crystal & case & method & remark & result \\
\hline
a-ZnSnO₃ & reaction Sn-O + H2O → Sn-OH + H-O of one molecule with one Sn-O bond, at one 2.29 Å Sn–O bond chosen for a low-energy product, with the attacked Sn bonded to 6 O and the leaving O bonded to 2 Zn and 2 Sn at 97°, 102° and 133° to the bond & rev-vdW-DF2 on r2SCAN+rVV10 geometries & not checked against measurements; a learned potential made the glass; the search is unsure in glasses with a metal & pre-reactive complex energy relative to the separated reactants (free molecule and empty glass) -0.43 eV \\
amorphous In-Ga-Zn-O (In:Ga:Zn = 1:3:2) & O atom (neighbours Ga at 1.82 Å (which has 4 O), Zn at 2.04 Å (4 O), In at 2.07 Å (5 O)), pristine, quenched model 7, 1 eV broadening, energies calibrated against the measured ZnO peak & r2SCAN with a full core hole & not checked against measurements; a learned potential made the glass & O K-edge XANES peak height (absolute cross section, peak 1 of 4) 0.81 Mb; O K-edge XAS peak cross-section (peak 2 of 4) 0.82 Mb; O K-edge XANES intensity at the top of peak 3 of 4 (as a cross section) 0.75 Mb; oxygen K-edge X-ray absorption cross section at peak 4 of 4 0.42 Mb \\
Al2O3 on 4H-SiC(0001) & added F atom (bonded to 1 C at 1.48 Å and 1 Al at 2.15 Å with an angle of 112°; 0.4 Å into the amorphous Al2O3 from the interface at the C face (000-1) of 4H-SiC) at a C dangling bond (backed by three Si) with added F (charge 0; 0.4 Å into the 4H-SiC from the interface at the C face (000-1) of 4H-SiC) in a stack & HSE06 ΔSCF & atoms' shifts narrowly missed their lab check; one small model of the interface; includes a wider rearrangement of the stack & F 1s core-electron binding energy (CEBE) from the 4H-SiC VBM, with one-line calibration to experiment 685.25 eV \\
amorphous indium-zinc oxide (1:5 In:Zn) & O atom (bonded to 1 In and 3 Zn; 2.98 Å from the defect) at an O vacancy holding two H (charge +2; as one H on metal and a hydroxyl; the missing O was bonded to 2 In and 2 Zn; nearest metals Zn at 1.9 Å, Zn at 1.9 Å, In at 2.6 Å, In at 2.9 Å and Zn at 3.3 Å) & LAK on r2SCAN geometries & such values missed their lab check; a learned potential made the glass & ¹⁷O quadrupolar coupling constant C_Q -3.50 MHz \\
hydroxylated α-Al₂O₃(0001) (15.3 bridging OH/nm²) & N atom (in a molecule with no bond to the surface; bonded to H, C and Si; accepting an H bond from O) of intact adsorbed SiH2(NHtBu)2, θ = 0.73 nm⁻² & r2SCAN+rVV10 & - & r(N-H) 1.02 angstrom; r(N-C) 1.49 angstrom; r(N-Si) 1.74 angstrom; hydrogen-bond distance to the H of the donor O–H group 2.16 angstrom; perpendicular height above the outermost heavy atom of the adsorbate-free substrate 3.0 angstrom \\
a-Y₂Si₂O₇ & reaction Si-O + HF → Si-F + H-O of one molecule with one Si-O bond, one reaction site chosen for a low transition state: 1.57 Å bond, attacked Si 4-fold coordinated by O, leaving O linked to 1 Si and 2 Y, making angles of 125° and 140° with the bond & transition-state theory on r2SCAN+rVV10 & not checked against measurements; a learned potential made the glass; other bonds change too; the highest of 2 saddles; includes the molecule's move from another atom, where it may react more easily; the attacked bond doesn't fully break; no tunnelling or back reaction & log10 of the pre-exponential factor in s⁻¹ at 25 °C, including the zero-point contribution 13.1; log10 of the pre-exponential factor in s⁻¹ at 400 °C, including the zero-point contribution 13.0; log10 of the pre-exponential factor in s⁻¹ at 900 °C, including the zero-point contribution 13.0 \\
regular C-C bond with added H and OH near the interface of SiO2 on the polar faces of 4H-SiC (model 4) & interface 1 (SiO₂ on the silicon face, (0001), of 4H-SiC), 1.1 Å into the 4H-SiC & TASK & one site in one model; shallow levels aren't counted; a lower structure may be missing; the passivant doesn't stay bonded at the defect; the defect moves or rebonds away from this site; a nearby site is lower; a lower state of another sort isn't counted; its depth differs with its charge & q(EF = E_VBM), 4H-SiC 2 e; equilibrium charge state at EF = EC in 4H-SiC -2 e \\
dissociation of adsorbed (CH₃)₂NNH₂ to adsorbed N(CH₃)₂ and NH₂ on the Mo(110) surface with CH₂CHCH₂ preadsorbed at a coverage of 2.7 nm⁻² & 1.12 nm² of surface per periodic cell & harmonic transition-state theory on rev-vdW-DF2 & this method missed its lab check on clean surfaces' barriers; the layer rearranges into a higher form than its reference, and a lower one may exist; any barrier to entering the layer is left out; may be too fast, as any rise to the separated fragments isn't counted & log10 of the probability of reaction per impinging gas molecule at 300 °C, provided the layer does not block it -0.1 \\